DFT results

compound; symmetry; theory; average volume per atom [Å^3/atom]
monoclinic SrSbO3; C2/m, no. 12; hybrid DFT (HSE06); 14.3
tetragonal Ca3HfZrO7 (calcium hafnium zirconium oxide); I4mm, no. 107; MACE-MPA-0 (machine-learned potential); 14.4
monoclinic ordered Cs0.75Na0.25O2; C2/m, no. 12; SevenNet-l3i5 (machine-learned potential); 21.5
cubic PdAg intermetallic; Fd-3m, no. 227; DFT (r2SCAN); 16.0